{"compound": "PdSn", "space_group": "Pnma", "system": "(001) surface, ending in Sn over Pd", "method": "DFT-r2SCAN", "work function φ [eV]": 4.27}
{"compound": "SbZr2(001) surface", "space_group": "I4/mmm", "system": "Zr termination above Sb", "method": "DFT-r2SCAN", "work function φ [eV]": 3.26}
{"compound": "Ce2CoIn8(001) surface", "space_group": "P4/mmm", "system": "CeIn termination above 2 In", "method": "DFT-r2SCAN", "work function φ [eV]": 3.17}
{"compound": "Sb3Sn3Y10(10-11) surface", "space_group": "P-62m", "system": "half a plane of Y termination above Sb", "method": "DFT-r2SCAN", "work function φ [eV]": 3.15}